Computed values

Cr<sub>2</sub>Ca<sub>6</sub>N<sub>6</sub>H (R-3, #148) was studied in r²SCAN, where its G equals 68.5 GPa, its Young's modulus (Y) equals 165 GPa, its Poisson's ratio equals 0.21, its crystal density equals 3.35 g/cm^3, its bulk modulus B equals 94.5 GPa and its elastic anisotropy index Aᵁ equals 0.01.

tetragonal ErCu2PuO2S2 (#99) was studied in r²SCAN, where its total magnetic moment without the 4f contribution equals 5 μB per formula unit and its magnetization μ₀M without 4f moments equals 0.48 T.

Ir<sub>3</sub>NiY<sub>2</sub>Ge<sub>4</sub> (P-4m2, #115) was studied in r²SCAN, where its Fermi-level density of states g(E<sub>F</sub>) in the presence of SOC equals 0.47 per eV per atom.

Within r²SCAN, 119Sn Mössbauer spectroscopy of Sn<sub>4</sub>Ag<sub>4</sub>Sr<sub>3</sub> (Immm, #71) is found to have a mean isomer shift δ with respect to CaSnO<sub>3</sub> or SnO<sub>2</sub> of 2.09 mm/s.

AuMg<sub>4</sub> (I4/m, #87) was studied in r²SCAN, where its Au 5d electron count per atom (filled states) equals 9.8 and its centroid of the occupied Au 5d PDOS (E<sub>F</sub> = 0) equals -5.32 eV.

Fe<sub>3</sub>Mn<sub>2</sub>V<sub>4</sub> (P-3m1, #164) was studied in r²SCAN, where its real part of the dielectric function at 633 nm equals 4.1 and its imaginary part of the dielectric function at 633 nm equals 21.

cobalt(III) oxide (Pbca, #61) was studied in r²SCAN+U, where its hydrostatic pressure coefficient of the energy gap equals 5.6 meV/GPa, its calculated change in band gap per unit volumetric strain equals -1.56 eV and its bulk modulus B equals 279 GPa.

Within r²SCAN+U, VSb<sub>4</sub>O<sub>12</sub> (P1, #1) is found to have a m<sub>e</sub>* at 4° from the (010) plane normal of 1.6 m0, an electron m* at 6° relative to [10−1] of 3.8 m0 and an electron m* at 18° relative to [101] of 5.1 m0.

FrLiSnF6 (P312) was studied in r²SCAN, where its effective hole mass parallel to the ab plane equals 6.0 m0 and its c-axis hole effective mass equals 2.0 m0.

Zn<sub>6</sub>Ni<sub>6</sub>Sr (Immm, #71) was studied in r²SCAN, where its strontium electric field gradient (V<sub>zz</sub>) equals 1.28 ×10²¹ V/m², its strontium electric field gradient (EFG) asymmetry parameter equals 0.78, its modulus of the strontium nuclear quadrupole coupling e²Qq/h equals 9.45 MHz and its highest Sr NQR frequency equals 1.49 MHz.

Au<sub>2</sub>AcCsSb<sub>2</sub> (P-3m1, #164) was studied in r²SCAN+rVV10, where its enthalpy of formation equals -0.9 eV atom⁻¹.

Within r²SCAN, 99Ru Mössbauer spectroscopy of Ru<sub>2</sub>MgLa<sub>2</sub>Sr<sub>4</sub>O<sub>12</sub> (P4/nmm, #129) is found to have a site-averaged isomer shift δ<sub>IS</sub> (rel. to Ru metal) of -0.28 mm/s.